| Compound | System | Method | Remark | Estimated asymptotic outward kinetic energy of SiF₂O for an initial recoil energy of 19.89 eV [eV] | Estimated asymptotic outward kinetic energy of SiF₂O for an initial recoil energy of 21.03 eV [eV] | Estimated asymptotic outward kinetic energy of SiF₂O for an initial recoil energy of 23.51 eV [eV] |
|---|---|---|---|---|---|---|
| a-SiO₂ with free OH (reconstructed) + 5.5 HF nm⁻² | recoil ejection of SiF2 from the surface, SiF₂ launched as a whole along the outward normal, its Si having 2 bonds to surface O and lying 2.10 Å below the outermost atom, 1.45 nm² surface cell, T = 0 K | r2SCAN molecular dynamics | not checked against measurements; a learned potential made the glass | 1.36 | 4.08 | 7.50 |